Computed values

Crystal & Space group & Case & Theory & Remark & Result \\
\hline
cubic MgZrCuAg & F-43m & - & GGA-PBEsol & - & c44 60.53 GPa; directionally averaged bare plasma frequency 4.116 eV; orientationally averaged ρλ figure of merit 15.46 10⁻¹⁶ Ω m²; νH 0.326; polycrystalline longitudinal sound velocity 4.851 km s⁻¹; polycrystalline transverse sound velocity 2.466 km s⁻¹ \\
orthorhombic AuSn2 & Pnnm & (010) in-plane biaxial strain of +4.5% & PET-OMat-S (machine-learned potential) & doubtful: it relaxed to a cell whose proportions differ from the given one's by over 8% & energy relative to the unstrained structure 9.837 meV atom⁻¹; half-trace of the in-plane stress tensor (compression negative) 0.828 GPa \\